Calculated properties

compound	symmetry	system	functional	remark	E$_{vac}$ − E$_{VBM}$ [eV]
ferroelectric LiTaO3	R3c	(11-20) surface, 5.2 Å film	revPBE	-	6.0
MgPbO$_{2}$	P4mm	nanosheet, 2-layer slab	rev-vdW-DF2	doubtful	4.7